| Crystal | Space group | Functional | Computed band gap [eV] |
|---|---|---|---|
| Heusler InCu2Ti | Fm-3m, #225 | SCAN | 0.00 |